the aqueous cleavage of the Si-O bond of SiF-O at a corner of the prism Si6O9, on the edge between its two triangles, whose other corners bear H (a cluster model of SiO2) by water (associative route in pure H₂O, 3 explicit waters in addition to the reactants) was studied in B3LYP-D4/C-PCM (remark: this method missed its lab check), where its ΔG at 25 °C from the lower to the upper of the two points defining the ωB97M-V barrier equals 54.9 kJ mol⁻¹.